Compound & Space group & System & Functional & Result & experiment \\
\hline
ScMnGa & P6̄2m & - & r2SCAN & density 5.26 g/cm³; energy above competing phases -39 meV/atom; cohesive energy 3.86 eV/atom; states at Fermi level 0.52 per eV per atom & - \\
CsAgPdCl₆ & F4̄3m & - & HSEsol & formation energy -0.9 eV/atom & - \\
Mn₂SeI₂ & I4̄m2 & - & r2SCAN & volume 34 Å³/atom & - \\
calcium magnesium silicide & P6₃/mmc & - & r2SCAN & net magnetic moment 0.0 μB/atom & - \\
PaUO₅ & Ima2 & - & r2SCAN+rVV10 & formation energy -3.7 eV/atom & - \\
EuSc₂O₄ & Cmcm & U: 5, valence: 2 & r2SCAN+U, with Eu²⁺ and U = 5 eV & position of the highest filled 4f level by r2SCAN+U 2.3 eV; position of the lowest empty 4f level by r2SCAN+U 12.8 eV & - \\
tellurium dioxide & P4̄2₁m & - & r2SCAN+rVV10 & bulk modulus 42 GPa & TeO2 (P41212): bulk modulus = 46 GPa \\
radium azide & P1̄ & - & r2SCAN & volume 16 Å³/atom & - \\
Be₄AlBN₂ & R3̄m & - & PBE & density 2.79 g/cm³; cohesive energy 4.81 eV/atom; states at Fermi level 0.05 per eV per atom & - \\
Ti3W2C5 & R-3m & - & r2SCAN & density 9.39 g/cm³; cohesive energy 7.49 eV/atom; states at Fermi level 0.06 per eV per atom & - \\
NaGdW2O8 & I-4 & - & r2SCAN & density 7.25 g/cm³; energy above competing phases -34 meV/atom; cohesive energy 6.37 eV/atom & - \\
silicon tetrafluoride & I4̄3m & - & r2SCAN+D4 & density 2.34 g/cm³; energy above competing phases -3342 meV/atom & density = 2.18 g/cm³ \\
Os₇Si₃B₅ & P6̄2m & - & r2SCAN & formation energy 0.0 eV/atom & - \\
potassium trifluoroberyllate & P2₁ & - & r2SCAN+rVV10 & density 2.69 g/cm³; energy above competing phases 11 meV/atom; cohesive energy 4.89 eV/atom & - \\
potassium hexahydridosilicate & P3̄m1 & - & PBE & formation energy -0.2 eV/atom & - \\
Cu2CdSiSe4 & I-4 & - & HSEsol & computed least direct gap 1.71 eV; density 5.50 g/cm³ & - \\